First-principles data

Task: estimate the HSE06 result for a film with its surfaces parallel to the (110) planes of Cs₂TlMnCl₆ (about 8 Å thick (on the ordered crystal's own axes)).
Answer: calculated band gap 1.54 eV

Q: What does PBEsol give for the (010) face of MnCo₂ (Cmcm, no. 63) (6.3 Å film)?
A: The calculated band gap is 0.00 eV.

Q: What does vdW-DF-cx give for Mg₄NiO₅ (C2/m, no. 12)?
A: The calculated band gap is 1.36 eV.

Q: What does SCAN+rVV10 give for the (010) surface of Zr2RhAu6 (C2/m) (3.8 Å film)?
A: The calculated band gap is 0.00 eV.